Simulation summary

formula; symmetry; theory; result; experiment
NbScTe3; P3m1; r²SCAN+rVV10; "density 6.38 g/cm³; energy above competing phases 169 meV/atom; cohesive energy 4.53 eV/atom"; -
Re2WZrN6; Ama2; r2SCAN meta-GGA; "density 10.55 g/cm³; energy above competing phases -124 meV/atom; cohesive energy 6.47 eV/atom"; -
Li2In3Ge3; Imm2; r2SCAN meta-GGA; "density 5.20 g/cm³; energy above competing phases 37 meV/atom; cohesive energy 2.96 eV/atom; states at Fermi level 0.27 per eV per atom"; -
Ta9Nb4O10; P4/mmm; r2SCAN meta-GGA; "density 11.92 g/cm³; energy above competing phases 48 meV/atom; cohesive energy 7.33 eV/atom; states at Fermi level 0.40 per eV per atom"; -
Y4N3; R-3m; optB86b-vdW; "density 5.52 g/cm³; energy above competing phases 5 meV/atom; states at Fermi level 0.21 per eV per atom"; -
PdF2; Pa-3; r2SCAN meta-GGA; "density 6.33 g/cm³; energy above competing phases -95 meV/atom; cohesive energy 3.37 eV/atom"; "PdF2 (phase not stated): cohesive energy 3.46 eV per atom (heats of formation); PdF2 (tetragonal, P42/mnm): density 5.76 g/cm³ (298 K)"
Fe2CuKO4; P-6m2; r²SCAN+U; "density 4.82 g/cm³; energy above competing phases 77 meV/atom"; -
Na7CN2; C2/m; r2SCAN meta-GGA; "density 1.36 g/cm³; energy above competing phases 13 meV/atom; cohesive energy 2.75 eV/atom; states at Fermi level 0.22 per eV per atom"; -
Al7Ba4Ge16; P-43n; r2SCAN meta-GGA; "density 4.93 g/cm³; cohesive energy 3.90 eV/atom; states at Fermi level 0.207 per eV per atom"; -
BaCsSb; Pnma; r2SCAN meta-GGA; "density 4.46 g/cm³; energy above competing phases -52 meV/atom; cohesive energy 2.77 eV/atom"; -
As2TeS2; C2; r²SCAN+rVV10; "density 4.11 g/cm³; energy above competing phases 69 meV/atom; cohesive energy 3.02 eV/atom"; -
Al4LuLiC4; P-3m1; r2SCAN meta-GGA; "density 4.73 g/cm³; energy above competing phases 51 meV/atom; cohesive energy 5.42 eV/atom"; -